Calculations on the NaK<sub>2</sub>SbO<sub>4</sub> (100) surface [I-4, No. 82] (12.2 Å film) with HISS+SOC yield a calculated energy band gap of 5.17 eV. Calculations on the (11-20) surface of RuIrPd [P3m1] (5.4 Å film) with HSE06 hybrid DFT yield a calculated energy band gap of 0.00 eV. With r2SCAN+SOC, we obtain for Bi substituting for Zr (site 1 of 2) in Hf3Zr4TaN8 [R-3m] (1 in 8) a density of states N(E) averaged over approximately E<sub>F</sub> ± 0.4 eV of 0.329 states/eV per atom. With PET-MAD-S 1.6 (machine-learned potential), we obtain for Ga<sub>3</sub>InLa<sub>4</sub> [R-3m, No. 166] a compression modulus of 48 GPa. With HSE06 hybrid DFT, we obtain for Ag<sub>4</sub>Pt<sub>4</sub>Sc<sub>3</sub>Y [Cm, No. 8] an average volume per atom of 18.7 A^3/atom. With DFT (PBEsol), we obtain for the AlScY<sub>2</sub>N<sub>4</sub> (010) surface [C2/m, No. 12] (6.5 Å film) (remark: doubtful: the cells may differ in a second way, such as a distortion that only some of them made, so their differences needn't come from the stated change) an average distance from each atom to its closest neighbor of 2.009 Å and a distance between the top and bottom atomic planes of the slab of 5.159 Å. With r2SCAN meta-GGA, we obtain for Ti substituting for Zr (site 2 of 3) in Zr2S3 [P-31c] (1 in 16) a cell length a of 6.264 Å, a lattice parameter c of 12.26 Å, a ⟨d⟩ from the doped site to its 6 NNs of 2.494 Å and a relative change in volume per atom of -1.247 %. With v2-sregTM, we obtain for the SnZn<sub>2</sub>Sc<sub>2</sub> (100) surface [P4/mbm, No. 127] (13.6 Å film) a work function Φ of 3.60 eV. With PET-OMat-S (machine-learned potential), we obtain for Ga<sub>2</sub>Hg<sub>3</sub>CdCu<sub>2</sub>Se<sub>8</sub> [C2, No. 5] an E<sub>f</sub> of -0.37 eV atom⁻¹. With vdW-DF-cx, we obtain for IrCa<sub>2</sub>O<sub>4</sub> [Cmmm, No. 65] a density of states N(E) averaged over approximately E<sub>F</sub> ± 0.4 eV of 0.429 states/eV per atom. Calculations on a neutral zinc monovacancy (4-fold site) in Zn<sub>3</sub>Zr<sub>2</sub> [P4/mbm, No. 127] (30-atom cell) with DFT (PBEsol) yield a density of states N(E) averaged over approximately E<sub>F</sub> ± 0.4 eV of 0.570 states/eV per atom. Calculations on the Fe<sub>4</sub>ScP<sub>2</sub> (100) surface [P4<sub>2</sub>/mnm, No. 136] (10.2 Å film) with HISS yield a net spin moment of 1.55 μ_B/atom.